Computed values

## Sr$_{2}$CdPBi (P4/mmm)
TM results
cell volume per atom: 33 Å3/atom